DFT results

Within r2SCAN meta-GGA, Sr$_2$EuSbO$_6$ in P2$_1$/c, monoclinic is found to have a Pugh's ductility index (B/G) of 2.11, a longitudinal sound velocity of 5.98 km/s, a S-wave velocity V$_S$ of 3.22 km/s, a v$_m$ of 3.60 km/s, a Debye characteristic temperature of 440 K and a minimum lattice thermal conductivity of 1.2 W/m-K. Within r2SCAN+rVV10, Cs2AgInCl6 double perovskite in Fm-3m is found to have a number of electrons in occupied 5p states per Cs atom of 6.0, a DOS-weighted average of E − E$_{VBM}$ over occupied Cs 5p states of -6.79 eV, a number of electrons in occupied 4d states per Ag atom of 9.9, a DOS-weighted average of E − E$_{VBM}$ over occupied Ag 4d states of -1.89 eV, a number of electrons in occupied 5s states per In atom of 0.8 and a DOS-weighted average of E − E$_{VBM}$ over occupied In 5s states of -7.04 eV. CaZr$_4$Pd$_5$ in P4/mmm, tetragonal was studied in r2SCAN meta-GGA, where its ħω_p (intraband, unscreened) equals 4.07 eV, its lowest principal unscreened plasma frequency equals 2.03 eV, its lowest-energy plasmon equals 11.20 eV, its localised surface plasmon Q factor (−ε$_1$/ε$_2$) for 633 nm light equals 0.64, its solar energy absorption of an opaque layer equals 38 % and its visible light transmission (VLT) through a 10 nm film equals 47 %. Y$_2$RhIrIn$_4$ in Amm2, orthorhombic was studied in r2SCAN meta-GGA, where its reflectance at a wavelength of 450 nm equals 51 %, its reflectance at a wavelength of 550 nm equals 48 %, its reflectance at a wavelength of 633 nm equals 52 % and its reflectance at a wavelength of 650 nm equals 52 %. Within r2SCAN meta-GGA, Sc$_4$CoTe in P2$_1$/m, monoclinic is found to have a DOS at the Fermi level (SOC included) of 0.53 per eV per atom. Within r2SCAN+rVV10, CsRbSe$_2$ in P-62m, hexagonal is found to have a Bader volume averaged over Cs sites of 40.7 Å^3, a Bader volume averaged over Rb sites of 30.7 Å^3 and a Bader volume averaged over Se sites of 42.2 Å^3. Rb$_2$YNpSe$_4$ in P2/m, monoclinic was studied in r2SCAN+rVV10, where its electron effective mass equals 0.50 m₀. Within r2SCAN+U, Ba$_3$La$_7$Cr$_7$Ti$_3$O$_{30}$ in P1, triclinic is found to have an electron effective mass m$_e$* along the b direction of 1.3 m₀ and a m$_e$* along a of 4.6 m₀.